crystal & system & theory & remark & result \\
\hline
TiN(111), with a full layer of F in the places of the next N & bis(ethylcyclopentadienyl)ruthenium adsorbed, 0.93 nm² cell & r²SCAN+rVV10 & - & d(H_ads–F_surf), shortest 2.38 Å; net Bader charge on the adsorbed molecule 0.05 e \\
amorphous HfO₂ with 6.7 OH/nm² & reaction MoCl5 → MoCl4* + Cl* at a full inhibitor layer of trimethoxy(propyl)silane (bound by Si(nPr)(OMe)3 + H* → SiC5H13O2* + CH4O; 2.5 per nm²), 1.19 nm² cell, gas at 10 Pa & transition-state theory on rev-vdW-DF2//r²SCAN+rVV10 & not checked against measurements; a product has no bond to the surface, and might desorb; a surface atom is drawn up, over an unknown barrier; from a constrained structure, not a true saddle; one patch of a glass that a learned potential made; with estimated vibrations & common logarithm of the rate coefficient for the reverse process (per second) at 400 °C -10.7 \\